First-principles data

Q: What does r²SCAN with HSE06 band edges give for an In-on-Sn substitution in Al2Sn(BO3)2F2 [I41/amd, No. 141]?
A: The charge-state transition level (0/1+) referenced to the VBM is 0.67 eV, the donor ionization energy (0/1+) is 4.67 eV, the acceptor ionization energy (1-/0) is 2.42 eV and the charge-state transition level (1-/0) under the CBM is 2.91 eV.

Q: What does DFT (r2SCAN) give for a Hf-on-Al substitution paired with a Zr-on-Al substitution in α-Al2O3 [R-3c, No. 167]?
A: The charge-state transition level (1+/2+) referenced to the VBM is 4.27 eV, the charge-state transition level (0/1+) referenced to the VBM is 5.05 eV, the acceptor ionization energy (1-/0) is 5.98 eV and the charge-state transition level (2-/1-) referenced to the VBM is 7.04 eV.

Q: What does hybrid DFT (HSE06) give for an Al-on-Zr substitution paired with a W-on-Hf substitution in HfZrO4 [Pc, No. 7] (modeled as an ordered alloy) (remark: some electrons of Al_Zr–W_Hf(-4) may be the host's own)?
A: The charge-state transition level (4-/3-) referenced to the VBM is 5.24 eV and the charge-state transition level (4-/3-) under the CBM is 0.34 eV.

Task: estimate the r²SCAN+rVV10 with HSE06 band edges result for a Se monovacancy in Sb4Se3S3 [P21/m, No. 11] (atomic position 2e: 0.82, 0.25, 0.71) (remark: further charges may be stable).
Answer: charge-state transition level (0/2+) referenced to the VBM 1.02 eV and charge-state transition level (0/2+) under the CBM 0.51 eV

Q: What does r²SCAN+rVV10 with HSE06 band edges give for a C monovacancy in C3H4BN2Cl3 [P-1, No. 2] (crystallographic site 2i, (x, y, z) = (0.3, 0.74, 0.8))?
A: The acceptor ionization energy (1-/0) is 3.51 eV, the charge-state transition level (1-/0) under the CBM is 2.18 eV, the charge-state transition level (2-/1-) referenced to the VBM is 5.37 eV and the charge-state transition level (2-/1-) under the CBM is 0.33 eV.

Task: estimate the r²SCAN with HSE06 band edges result for Mn on Mg's site in Sr2MgMoO6 [I4/m].
Answer: charge-state transition level (4+/5+) referenced to the VBM 0.58 eV, charge-state transition level (4+/5+) under the CBM 2.96 eV, charge-state transition level (3+/4+) referenced to the VBM 0.81 eV, charge-state transition level (3+/4+) under the CBM 2.73 eV, charge-state transition level (2+/3+) referenced to the VBM 0.85 eV and charge-state transition level (2+/3+) under the CBM 2.69 eV

Q: What does r²SCAN with HSE06 band edges give for a Sr monovacancy in ferroelectric SrBi2Nb2O9 (remark: further charges may be stable)?
A: The charge-state transition level (2+/3+) referenced to the VBM is 0.62 eV, the charge-state transition level (2+/3+) under the CBM is 3.02 eV, the charge-state transition level (2-/2+) referenced to the VBM is 0.88 eV and the charge-state transition level (2-/2+) under the CBM is 2.76 eV.

Q: What does hybrid DFT (HSE06) give for Al on Si's site next to a vacancy of Si in 4H-SiC [P63mc] (remark: Al_Si–v_Si(0) can rearrange into a lower defect; Al_Si–v_Si(-1) can rearrange into a lower defect; Al_Si–v_Si can rearrange into a lower defect)?
A: The acceptor ionization energy (1-/0) is 0.65 eV and the charge-state transition level (1-/0) under the CBM is 2.49 eV.

Task: estimate the hybrid DFT (HSE06) result for Si on the Cu site in Cu2SiS3 [Cmc21, No. 36].
Answer: charge-state transition level (1+/3+) referenced to the VBM 0.18 eV, charge-state transition level (1+/3+) under the CBM 2.28 eV, charge-state transition level (1-/1+) referenced to the VBM 1.47 eV and charge-state transition level (1-/1+) under the CBM 0.99 eV

Task: estimate the r²SCAN+rVV10 with HSE06 band edges result for interstitial H in tetradymite (Bi2Te2S) [R-3m].
Answer: charge-state transition level (0/1+) referenced to the VBM 0.78 eV and donor ionization energy (0/1+) 0.00 eV

Q: What does hybrid DFT (HSE06) give for interstitial H in wurtzite GaN [P63mc]?
A: The charge-state transition level (1-/1+) referenced to the VBM is 2.83 eV and the charge-state transition level (1-/1+) under the CBM is 0.37 eV.

Task: estimate the hybrid DFT (HSE06) result for a Se monovacancy in Sc2(SeO3)2(SeO4) [P21/c, No. 14] (atomic position 4e: 0.29, 0.1, 0.05).
Answer: charge-state transition level (0/1+) referenced to the VBM 2.16 eV, donor ionization energy (0/1+) 3.51 eV, acceptor ionization energy (1-/0) 2.73 eV, charge-state transition level (1-/0) under the CBM 2.94 eV, charge-state transition level (2-/1-) referenced to the VBM 3.42 eV and charge-state transition level (2-/1-) under the CBM 2.25 eV